Calculated properties

| Compound | Symmetry | Case | Method | Remark | Mean electron effective mass [electron masses] |
|---|---|---|---|---|---|
| ordered W0.5Mo0.5S1.5Se0.5 | R3m | (0001) in-plane biaxial strain of +3%, no out-of-plane cell relaxation | GFN1-xTB (tight binding) | doubtful: the gap is so narrow that the bands may be inverted | 0.72 |